- CaYPt4Si4 in P4mm: DFT-r2SCAN product of resistivity and electron mean free path along the least favourable axis 58.8 ×10⁻¹⁶ Ω m²
- Mo<sub>2</sub>W in No. 2: DFT-r2SCAN product of resistivity and electron mean free path along the least favourable axis 8.85 ×10⁻¹⁶ Ω m²
- PdTiZn in No. 107: DFT-r2SCAN product of resistivity and electron mean free path along the least favourable axis 38.1 ×10⁻¹⁶ Ω m²
- La2Ir2Cu in C2/c: DFT-r2SCAN product of resistivity and electron mean free path along the least favourable axis 26.9 ×10⁻¹⁶ Ω m²
- C<sub>3</sub>N<sub>3</sub>OZr<sub>8</sub> in No. 166: DFT-r2SCAN product of resistivity and electron mean free path along the least favourable axis 16.6 ×10⁻¹⁶ Ω m²
- CuPS3 in R-3: r²SCAN+rVV10 product of resistivity and electron mean free path along the least favourable axis 206 ×10⁻¹⁶ Ω m², charge-current spin polarization P<sub>j</sub> -58 %
- CuHfIrRh in No. 47: DFT-r2SCAN product of resistivity and electron mean free path along the least favourable axis 18.5 ×10⁻¹⁶ Ω m²
- Y2Co2Cu in C2/c: DFT-r2SCAN product of resistivity and electron mean free path along the least favourable axis 37.0 ×10⁻¹⁶ Ω m²
- Ba<sub>2</sub>Ge<sub>3</sub>Zn<sub>5</sub> in No. 72: DFT-r2SCAN product of resistivity and electron mean free path along the least favourable axis 37.2 ×10⁻¹⁶ Ω m²
- Al<sub>2</sub>Sr<sub>3</sub>Zn<sub>7</sub> in No. 166: DFT-r2SCAN product of resistivity and electron mean free path along the least favourable axis 18.5 ×10⁻¹⁶ Ω m²
- GaIr<sub>2</sub>Mg in No. 123: DFT-r2SCAN product of resistivity and electron mean free path along the least favourable axis 13.1 ×10⁻¹⁶ Ω m²
- AgGa<sub>2</sub>In<sub>2</sub> in No. 72: DFT-r2SCAN product of resistivity and electron mean free path along the least favourable axis 15.5 ×10⁻¹⁶ Ω m²